r2SCAN+rVV10, without spin-orbit coupling, averaged at 300 K, over all directions gives ordered Cd0.5Zn0.5Se in P-4m2, no. 115 an average hole effective mass of 0.62 m₀.
r2SCAN+rVV10 gives Li2Ni3Sb2 in R3m, no. 160 a theoretical electronic band gap of 0.0 eV.